| formula | symmetry | case | method | remark | result |
|---|---|---|---|---|---|
| antipolar Pbca phase of ZrO2 with Y substituted on 6.25% of the cation sites and 1.56% of the O sites vacant for charge compensation | - | film constrained in plane to the (111) net of the polar phase, biaxially strained by -3%, own lowest-energy orientation, alloy modeled by one Zr30Y2O63 SQS | r2SCAN+rVV10 | - | mean Bader charge of Y 2.22 e; mean Bader charge of Zr 2.68 e; mean Bader charge of O -1.35 e |
| pentatitanium trisilicide | P6_3/mcm, no. 193 | Ti monovacancy, 6-fold m2m site | r²SCAN | - | relaxation volume (144-site supercell) -0.5 Å³ |
| amorphous SiCN:H dielectric whose H atomic fraction is 21% (represented by Si46N32C26H28) | - | one NH3 molecule, at the bottleneck of one simulation cell, within a ring of 11 Si, 5 C and 6 N, centered 1.79 Å from the nearest atom of the unperturbed glass, shortest contact H···N 1.85 Å | r2SCAN+rVV10 | not checked against measurements; the glass is a bond-switching model; for the intact gas, which may also react with the glass | barrier to permeation (highest point of the easiest path through the glass, relative to the free gas) 0.40 eV; zero-point correction to the barrier to permeation 0.09 eV |
| clean TiN(100) surface | - | reaction PhPO3H2 → C6H6O3P* + H* (by O-H scission, with the H going to the surface's N; PhPO3H2 = phenylphosphonic acid), 10 Pa gas pressure, 1.16 nm² cell | transition-state theory on r2SCAN+rVV10 | this method missed its lab check on sticking probabilities; an upper limit; no saddle was found | log10 of the reaction probability per collision (250 °C) 0.0 |
| (100)-oriented Si0.5Ge0.5 with a 2×1 surface whose dimer atoms each carry one H | - | etch step (*Ge)(*GeH)(*Si)SiH + HCl(g) → (*GeH)(*Si)SiHCl + *GeH (HCl breaking the Si-Ge back bond), scission of the 2.40 Å bond at the Si center initially coordinated by one H (1.49 Å), one Si (2.36 Å) and two Ge (2.40, 2.45 Å), 1.22 nm² cell | HSE06-D3(BJ)//r2SCAN+rVV10 | not checked against measurements; one random arrangement of the alloy | adsorption energy before reaction (negative if bound) -0.25 eV; reaction energy (from the separated reactants to the product) -0.07 eV |
| a-Ta2O5 (4.7 OH/nm²) | - | reaction O-H* + MoO2Cl2 → O-MoOCl2(OH)*, 10 Pa gas pressure, 1.27 nm² cell | transition-state theory on optB88-vdW//r2SCAN+rVV10 | r2SCAN+rVV10 missed its lab check on sticking probabilities; a lower path may exist; a proton moves first, over the path's highest saddle; includes a surface proton's move; one patch of a glass that a learned potential made; other bonds change too; the product can fall back, so it assumes a further step that takes 1 s; the slab has a lower form | log10 of the net rate per site in s⁻¹, ignoring competing reactions (150 °C) 1.8; log10 of the net rate per site in s⁻¹, ignoring competing reactions (250 °C) 1.5; log10 of the net rate per site in s⁻¹, ignoring competing reactions (350 °C) -0.2; log10 of the net rate per site in s⁻¹, ignoring competing reactions (450 °C) -2.1 |
| a-In–Ga–Zn–O with cation ratio In:Ga:Zn = 5:1:3 | - | O atom (bonded to 3 In and 1 Zn; 2.65 Å from the defect) at an O vacancy holding two H (charge 0; as two H on metals; the missing O was bonded to 3 In and 1 Ga; nearest metals Ga at 1.9 Å, In at 2.3 Å, In at 2.3 Å, In at 2.4 Å and In at 3.5 Å) | HSE06 on r2SCAN geometries | such values missed their lab check; a learned potential made the glass; the sign means little, as η is near 1 | quadrupole coupling C_Q of ¹⁷O -2.49 MHz |
| La–Ti co-doped polar o-phase Hf0.5Zr0.5O2 (Pca2_1) with La on 6.25% and Ti on 3.12% of cation sites, compensated by vacancies on 1.56% of O sites | - | σ = 0, Zr15Hf14La2TiO63 SQS (one configuration), monodomain, direction 1 = longest axis, direction 3 = +P defined from the fluorite structure | LDA | not checked against measurements | piezoelectric constant d33 -3.4 pm/V; piezoelectric constant d31 -0.6 pm/V; piezoelectric constant d32 -2.7 pm/V; piezoelectric constant d15 -2.0 pm/V; piezoelectric constant d24 9.5 pm/V; piezoelectric constant d33,f of a clamped film (along c) -4.64 pm/V |